Calculated properties

Crystal & Symmetry & System & Method & Remark & Result \\
\hline
Be2Zn3Se2Te3 & R3m & - & MGGAC & - & electron band mass 0.25 m0 \\
strontium manganese nickel germanide SrMnNiGe$_{2}$ & F222, #22 & I$\bar{4}$m2 ordered phase & r²SCAN+rVV10 & - & mean density of states in a window of roughly ±0.4 eV centred on E$_{F}$ 0.477 states/eV per atom; spin polarization near the Fermi level 24.88 %; highest spin moment of any atom 3.611 μB \\
C$_{8}$H$_{8}$Br$_{4}$ & P2$_{1}$/c, #14 & (001) in-plane biaxial strain of +2.25%, no out-of-plane cell relaxation & HSE06+D3 & - & electron band mass 2.66 m0 \\
intermetallic Rh$_{2}$CoAl$_{4}$ & P4/mmm, #123 & - & PBEsol & without LO-TO splitting & ω$_{max}$(Γ) 391 cm^-1 \\
sodium manganese bismuth oxide Na$_{3}$Mn$_{2}$BiO$_{6}$ & C2/m, #12 & P = 15 GPa & PBE0-1/3 & - & calculated E$_{g}$^dir 3.862 eV; highest spin moment of any atom 3.735 μB \\
intermetallic Pd$_{8}$CuAuIn$_{6}$ & I4/mmm, #139 & - & r2SCAN & - & mean density of states in a window of roughly ±0.4 eV centred on E$_{F}$ 0.330 states/eV per atom \\
niobium molybdenum telluride Nb$_{2}$MoTe$_{6}$ & C2/m, #12 & - & rev-vdW-DF2 & - & calculated bandgap energy 0.00 eV \\
intermetallic Nb$_{6}$Au$_{7}$ & R$\bar{3}$m, #166 & keeping the Nb$_{6}$Ni$_{7}$ lattice & r²SCAN+rVV10 & - & mean density of states in a window of roughly ±0.4 eV centred on E$_{F}$ 0.672 states/eV per atom \\
CdSc2SnO6 & R3 & +1% uniaxial strain along [0001] & PET-OMat-S (machine-learned potential) & - & cell volume per atom 12.8 Å^3/atom \\
tetragonal WO$_{3}$ & P4/ncc, #130 & +1.5% strain along the [001] axis, no transverse cell relaxation & PBEsol & - & mean NN distance 1.834 Å; minimum distance from O to its nearest neighbors 1.765 Å; d$_{max}$ from O to its first coordination shell 1.902 Å \\
ordered CdSnS$_{0.5}$Te$_{1.5}$ & P4/mmm, #123 & keeping the Pb$_{2}$Sn$_{2}$STe$_{3}$ lattice & WC & - & mean density of states in a window of roughly ±0.2 eV centred on E$_{F}$ 0.225 states/eV per atom \\
Hf$_{4}$Si$_{2}$AsS & P$\bar{6}$m2, #187 & - & LDA & - & mean density of states in a window of roughly ±0.2 eV centred on E$_{F}$ 0.334 states/eV per atom \\
intermetallic FePt$_{2}$Zn & P4/mmm, #123 & biaxially strained by +1.2% in the (001) plane & BLYP & - & magnetization M 0.87 μB/atom \\
MnCu5 & Cmmm & on the lattice of MnNi5 & PBEsol & - & magnetization M 0.61 μB/atom \\
Pt2Ga2Sn & P-3m1 & - & PBEsol & - & bulk modulus B 136 GPa \\
Au3In2 & Fddd & - & PET-MAD-S 1.6 (machine-learned potential) & - & total energy with respect to the P$\bar{3}$m1 structure 72.00 meV per atom \\